Calculated properties

1. monoclinic HfO2 [P21/c], Nb on Hf's site, charge -1, spin 1, about C1 symmetry, nucleus: Nb with 7 O at 2.11 to 2.28 Å, part of the defect and with the most spin: DD-PBE0 on HSE06 geometries net spin on the atom (in its Voronoi cell) 1.478 electrons
2. quartz (silica) [#154], carbon atom occupying a silicon lattice site next to a fluorine atom occupying an oxygen lattice site (C_Si–F_O), charge 0, spin 1/2, about C1 symmetry, nucleus: Si with 4 O at 1.61 to 1.64 Å, 2.66 Å from the atom with the most spin: HSE06 hybrid DFT net spin on the atom (in its Voronoi cell) 0.004 electrons, net s spin on the atom (in its PAW sphere) 0.001 electrons, net p spin on the atom (in its PAW sphere) 0.002 electrons, net d spin on the atom (in its PAW sphere) 0.002 electrons
3. 4H-silicon carbide, fluorine atom occupying a carbon lattice site next to the fluorine interstitial (F_C–F_i), 4H polytype, charge +1, spin 1/2, on the quasi-cubic site of C, about C1 symmetry, nucleus: Si with 1 F at 1.80 Å and 3 C at 1.83 to 1.85 Å, 3.63 Å from the atom with the most spin: DD-PBE0 on HSE06 geometries (remark: probably depends on the cell's size) net spin on the atom (in its Voronoi cell) 0.123 electrons
4. diamond cubic Si [Fd-3m], interstitial Y, charge 0, spin 3/2, about Td symmetry, nucleus: Si with 4 Si at 2.30 to 2.50 Å and 1 Y at 2.57 Å, 2.57 Å from the atom with the most spin, mean of 4 alike: DD-PBE0 on HSE06 geometries (remark: the ground state is unsure; probably depends on the cell's size) net spin on the atom (in its Voronoi cell) 0.063 electrons